Compound  Symmetry  Case  Method  Remark  Result
amorphous Ga-Zn oxide (Ga:Zn = 1:1)  -  Zn atom (neighbours O at 1.94, 1.97, 1.97 and 2.04 Å; nearest metal Zn at 2.97 Å; 2.79 Å from the defect) at interstitial H (charge 0; as H on metal; nearest metals Zn at 1.8 Å, Zn at 1.9 Å, Zn at 2.2 Å, Zn at 2.6 Å and Zn at 2.8 Å)  HSE06 on r2SCAN geometries  a learned potential made the glass; the structure isn't a minimum in HSE06; this form is never the stable one in HSE06  Ns↑ − Ns↓ in the atom's PAW sphere -0.001 electrons; p-electron spin moment of the atom within its PAW sphere -0.001 electrons; d contribution to the atomic spin moment inside the PAW sphere 0.000 electrons
a-InGaZnO (In:Ga:Zn = 4:2:3)  -  O atom (bonded to 3 In and 1 Ga; to 2 In and 1 Ga without the defect; 2.97 Å from the defect) at interstitial H (charge +1; as a hydroxyl; nearest metals Zn at 2.4 Å, In at 2.5 Å, Zn at 2.6 Å, In at 2.7 Å and Ga at 3.0 Å)  HSE06 on r2SCAN geometries  such values missed their lab check; a learned potential made the glass  nuclear quadrupole coupling constant C_Q of ¹⁷O -2.09 MHz
sulfur–iridium neutral-atom pair in isolation  -  head-on approach along the lowest potential curve found, at the stated c.m. energy  scalar-relativistic LDA  not checked against measurements  turning-point distance for a collision energy of 300 eV 0.820 Å; turning-point distance for a collision energy of 1000 eV 0.588 Å; turning-point distance for a collision energy of 3000 eV 0.4153 Å
hydroxylated monoclinic HfO2(-111), with 2.3 terminal OH and 2.3 bridging OH per nm², after replacing 3.1 OH per nm² by Br  -  reaction OH(surface) + HBr(g) → Br(surface) + H2O(g), 1.31 nm² cell  RPBE//r2SCAN+rVV10  not checked against measurements  cumulative average reaction energy up to this coverage, starting from zero -0.27 eV; ΔEr averaged over the coverage interval starting at 1.5 nm⁻² and ending at this coverage -0.15 eV
heavily As-doped Si₃Ge (P-4m2) with 2.08% substitution on the Ge sublattice (2.5×10²⁰ cm⁻³)  -  ordered-alloy model without spin-orbit coupling, periodic arrangement of neutral dopant atoms, undoped bulk r2SCAN cell dimensions  r2SCAN  not checked against measurements  Ω_cell × rms electron–dopant matrix element Mkk′ for k and k′ 0.38 Å⁻¹ apart at 0.18 eV from the band edge 75 eV Å³
CuAl  C2/m  Cu on Al's site, the 4i Al site whose nearest neighbor is Cu at 2.43 Å, cell with β = 125°  r2SCAN + defect scattering theory  not checked against measurements  direction-averaged residual resistivity per atomic percent in the dilute limit 3.14 μΩ cm per at.%; residual resistivity increase per at.% of defects along [100], dilute limit 3.80 μΩ cm per at.%; residual resistivity increase per at.% of defects along [010], dilute limit 2.54 μΩ cm per at.%; out-of-plane (c-axis) residual resistivity per at.%, dilute limit 2.63 μΩ cm per at.%
an isolated pair of neutral B and O atoms  -  lowest electronic state found, relative to the separate atoms  scalar-relativistic ωB97M-V  not checked against measurements  interatomic potential at 0.25 Å 628.9 eV; interatomic potential at 0.3 Å 422.4 eV; interatomic potential at 0.35 Å 299.1 eV; interatomic potential at 0.4 Å 221.6 eV; interatomic potential at 0.45 Å 168.6 eV; interatomic potential at 0.5 Å 127.0 eV
gas-phase ion-pair process e⁻ + Sn(OH)₃ → Sn(OH)₂⁺ + OH⁻ + e⁻  -  -  r2SCAN-D4//ωB97X-D3(BJ)  not checked against measurements  thermodynamic threshold (T = 0 K) 9.53 eV
organosilica glass (SiCOH) with equimolar CH3 and Si (model composition Si₂₂C₂₂O₃₃H₆₆)  -  reaction Si-O + H2 → Si-H + H-O of one molecule with one Si-O bond, one representative site, d(Si–O) = 1.63 Å, ∠Si–O–Si = 148°, attacked Si bound to 3 O + 1 C, leaving O to 2 Si  r2SCAN+rVV10  not checked against measurements; the glass is a bond-switching model  insertion energy of the intact molecule from the gas phase to a site beside the bond in the empty glass 0.02 eV
Ti(NH₂)Cl₂*-to-Ti(HCl)(NH)Cl* step over the N/Ti-terminated TiN(100) facet  -  -  optB88-vdW//rev-vdW-DF2  the same calculation in rev-vdW-DF2 missed its lab check  barrier height from the adsorbed reactant to the transition state 2.58 eV
SiH₃OC(CF₃)(CHC(CF₃)(O)) on Ir(211)  -  -  r2SCAN+rVV10//rev-vdW-DF2  the same calculation in rev-vdW-DF2 missed its lab check on binding energies; some starts fell apart, so it may be short-lived  adsorption Gibbs free energy ΔG_ads(T, p) at T = 200 °C and p = 10 Pa, harmonic approximation -1.77 eV; adsorption Gibbs free energy ΔG_ads(T, p) at T = 300 °C and p = 10 Pa, harmonic approximation -1.46 eV; adsorption Gibbs free energy ΔG_ads(T, p) at T = 400 °C and p = 10 Pa, harmonic approximation -1.14 eV
gas-phase dissociation Hf(OEt) → Hf + OEt  -  -  ωB97M-V//ωB97X-D3(BJ)  not checked against measurements; an atom's spin-orbit lowering may be too small; a structure keeps a stray imaginary mode  bond dissociation energy (BDE) at 0 K 5.13 eV